Simulation summary

Formula & Space group & Method & D(E) averaged from about 0.4 eV below to about 0.4 eV above E$_F$ [states/eV per atom] \\
\hline
tetragonal Ba$_2$Mg$_4$GaSn$_3$ & P$\bar{4}$m2 & SOGGA11 & 0.355 \\